DFT results

an added P atom in a-Ru70Ta30 (relaxation started from the biggest holes in the network, averaged over sites) was studied in PBEsol on r2SCAN geometries (remark: not checked against measurements; a learned potential made the glass), where its solution energy referenced to bulk P equals -1.81 eV and its insertion energy at the transition state of the easiest hop, with respect to bulk P equals -0.65 eV.